First-principles data

1. trigonal Hf2N2Se in #164: r2SCAN C11 291 GPa, C12 139 GPa, C13 94.0 GPa, C33 281 GPa, C44 98.6 GPa, C14 18.2 GPa
2. hexagonal DyMgPd in #189: r2SCAN bulk modulus B0 77 GPa
3. triclinic MnC6H2O4N2·2H2O in #2: r2SCAN+rVV10 shear modulus 14.5 GPa, elastic modulus (E) 37.6 GPa, ν 0.30, density 2.17 g cm⁻³, bulk modulus (K) 18.6 GPa, universal anisotropy index A^U 7.6
4. triclinic C6H10Ag2I2N2S2 in #2: r2SCAN+rVV10 shear modulus 6.6 GPa, elastic modulus (E) 17.3 GPa, ν 0.31, density 3.36 g cm⁻³, bulk modulus (K) 14.4 GPa, universal anisotropy index A^U 1.2
5. La4Mg5Co2 in P2/m: r2SCAN (remark: metallic, and in good metals electrons carry most of the heat) B/G 3.06, longitudinal speed of sound 3.44 km/s, vt 1.64 km/s, mean acoustic wave velocity 1.85 km/s, ΘD 183 K, κL,min 0.42 W/(m·K)
6. Ni3P in Pnma: r2SCAN CIE 1976 lightness 78, CIELAB a* (+ red, − green) 1, b* 12, C*ab 12
7. orthorhombic Mg8IrZn2 in #44: r2SCAN width of the hyperbolic region 0.00 eV, mean imaginary dielectric constant ε₂ due to interband transitions at wavelengths of 800 to 2500 nm 47
8. monoclinic Mg3In4Sn4 in #12: r2SCAN real part ε1 of the complex permittivity for 633 nm light -26, ε″(633 nm) 17